Simulation summary

- CoAu4Zn5 (P4/mmm): DFT-r2SCAN mean Bader atomic volume of cobalt 12.8 Å3, mean Bader atomic volume of gold 19.8 Å3, mean Bader atomic volume of zinc 11.5 Å3
- BiCa4PO (I4mm): DFT-r2SCAN mean Bader atomic volume of calcium 14.4 Å3, mean Bader atomic volume of bismuth 54.5 Å3, mean Bader atomic volume of phosphorus 42.4 Å3, mean Bader atomic volume of oxygen 16.0 Å3
- Cu2PtSc6 (Immm): DFT-r2SCAN mean Bader atomic volume of scandium 14.9 Å3, mean Bader atomic volume of platinum 38.3 Å3, mean Bader atomic volume of copper 24.6 Å3
- C9H12N6OS (P-1): r²SCAN+rVV10 mean Bader atomic volume of carbon 7.5 Å3, mean Bader atomic volume of hydrogen 4.8 Å3, mean Bader atomic volume of oxygen 18.2 Å3, mean Bader atomic volume of nitrogen 14.7 Å3, mean Bader atomic volume of sulfur 28.3 Å3
- Cr3WV2 (Cmmm): DFT-r2SCAN mean Bader atomic volume of vanadium 11.2 Å3, mean Bader atomic volume of tungsten 17.8 Å3, mean Bader atomic volume of chromium 12.7 Å3
- magnesium dititanate (MgTi2O5) (Cmc21): DFT-r2SCAN mean Bader atomic volume of magnesium 4.6 Å3, mean Bader atomic volume of titanium 7.1 Å3, mean Bader atomic volume of oxygen 14.4 Å3
- VHgO3 (P-1): r²SCAN+rVV10 mean Bader atomic volume of mercury 21.9 Å3, mean Bader atomic volume of vanadium 6.9 Å3, mean Bader atomic volume of oxygen 13.8 Å3
- Ca12Ag6Ga (Im-3): DFT-r2SCAN mean Bader atomic volume of calcium 19.1 Å3, mean Bader atomic volume of silver 44.3 Å3, mean Bader atomic volume of gallium 67.8 Å3
- C15H16BrNO4 (P21): r²SCAN+rVV10 mean Bader atomic volume of carbon 8.6 Å3, mean Bader atomic volume of hydrogen 6.2 Å3, mean Bader atomic volume of oxygen 16.9 Å3, mean Bader atomic volume of nitrogen 11.3 Å3, mean Bader atomic volume of bromine 37.9 Å3
- NiZr3As2 (Pnma): DFT-r2SCAN mean Bader atomic volume of zirconium 16.0 Å3, mean Bader atomic volume of nickel 14.2 Å3, mean Bader atomic volume of arsenic 22.7 Å3
- palladium sulfide (PdS) (P42/mmc): DFT-r2SCAN mean Bader atomic volume of palladium 18.7 Å3, mean Bader atomic volume of sulfur 19.0 Å3
- orthorhombic perovskite dysprosium cobaltite: r²SCAN+U mean Bader atomic volume of dysprosium 12.4 Å3, mean Bader atomic volume of cobalt 7.1 Å3, mean Bader atomic volume of oxygen 10.5 Å3
- Ra2SiSe2S2 (P21/m): r²SCAN+rVV10 mean Bader atomic volume of radium 31.0 Å3, mean Bader atomic volume of silicon 6.8 Å3, mean Bader atomic volume of selenium 39.4 Å3, mean Bader atomic volume of sulfur 31.7 Å3
- IrCoLi4O6 (C2): r²SCAN+U mean Bader atomic volume of lithium 2.9 Å3, mean Bader atomic volume of cobalt 7.2 Å3, mean Bader atomic volume of iridium 11.1 Å3, mean Bader atomic volume of oxygen 12.3 Å3
- lacunar spinel Nb4GaS8: DFT-r2SCAN mean Bader atomic volume of gallium 12.9 Å3, mean Bader atomic volume of niobium 13.0 Å3, mean Bader atomic volume of sulfur 23.5 Å3
- Ga2ZnCu4Sc (R-3m): DFT-r2SCAN mean Bader atomic volume of scandium 10.9 Å3, mean Bader atomic volume of copper 14.5 Å3, mean Bader atomic volume of zinc 12.3 Å3, mean Bader atomic volume of gallium 15.7 Å3
- IrSc6Te2 (P-62m): DFT-r2SCAN mean Bader atomic volume of scandium 13.9 Å3, mean Bader atomic volume of iridium 39.8 Å3, mean Bader atomic volume of tellurium 37.8 Å3
- La4NiPt2 (C2/m): DFT-r2SCAN mean Bader atomic volume of lanthanum 28.3 Å3, mean Bader atomic volume of nickel 23.2 Å3, mean Bader atomic volume of platinum 32.3 Å3
- Ac3N2Cl3 (Cmcm): r²SCAN+rVV10 mean Bader atomic volume of actinium 24.4 Å3, mean Bader atomic volume of nitrogen 17.2 Å3, mean Bader atomic volume of chlorine 29.3 Å3
- RhCa3 (Cmcm): r²SCAN+rVV10 mean Bader atomic volume of calcium 20.9 Å3, mean Bader atomic volume of rhodium 55.5 Å3
- C15H6CuN7S (Pmn21): r²SCAN+rVV10 mean Bader atomic volume of copper 13.2 Å3, mean Bader atomic volume of carbon 10.0 Å3, mean Bader atomic volume of nitrogen 19.2 Å3, mean Bader atomic volume of hydrogen 5.9 Å3, mean Bader atomic volume of sulfur 27.5 Å3
- Pt4VNb (Pmmm): DFT-r2SCAN mean Bader atomic volume of niobium 12.1 Å3, mean Bader atomic volume of vanadium 9.7 Å3, mean Bader atomic volume of platinum 17.4 Å3
- Bi3La4Se (P2/c): r²SCAN+rVV10 mean Bader atomic volume of lanthanum 24.9 Å3, mean Bader atomic volume of bismuth 45.9 Å3, mean Bader atomic volume of selenium 37.0 Å3
- Rh9MoNb2 (P4/mmm): DFT-r2SCAN mean Bader atomic volume of niobium 12.0 Å3, mean Bader atomic volume of molybdenum 12.5 Å3, mean Bader atomic volume of rhodium 15.0 Å3
- Cs4Bi2CdCl12 (R-3m): r²SCAN+rVV10 mean Bader atomic volume of cesium 38.7 Å3, mean Bader atomic volume of bismuth 19.9 Å3, mean Bader atomic volume of cadmium 15.2 Å3, mean Bader atomic volume of chlorine 32.9 Å3
- BiPdBa (P-6m2): r²SCAN+rVV10 mean Bader atomic volume of barium 28.6 Å3, mean Bader atomic volume of palladium 28.6 Å3, mean Bader atomic volume of bismuth 36.1 Å3
- Ni16Mn6P7 (Fm-3m): DFT-r2SCAN mean Bader atomic volume of manganese 11.3 Å3, mean Bader atomic volume of nickel 10.4 Å3, mean Bader atomic volume of phosphorus 12.9 Å3
- CdGeAsP (I212121): DFT-r2SCAN mean Bader atomic volume of cadmium 22.1 Å3, mean Bader atomic volume of germanium 18.2 Å3, mean Bader atomic volume of arsenic 28.4 Å3, mean Bader atomic volume of phosphorus 26.5 Å3
- V3PdPt12 (P4/mmm): DFT-r2SCAN mean Bader atomic volume of vanadium 9.0 Å3, mean Bader atomic volume of palladium 13.9 Å3, mean Bader atomic volume of platinum 16.4 Å3
- AuLa (Pnma): DFT-r2SCAN mean Bader atomic volume of lanthanum 24.0 Å3, mean Bader atomic volume of gold 31.3 Å3
- Fe3(P2O7)2 (P21/c): r²SCAN+U mean Bader atomic volume of iron 8.3 Å3, mean Bader atomic volume of phosphorus 2.8 Å3, mean Bader atomic volume of oxygen 14.6 Å3
- CrGaGeO6 (P42nm): r²SCAN+U mean Bader atomic volume of gallium 6.7 Å3, mean Bader atomic volume of chromium 6.3 Å3, mean Bader atomic volume of germanium 6.0 Å3, mean Bader atomic volume of oxygen 11.1 Å3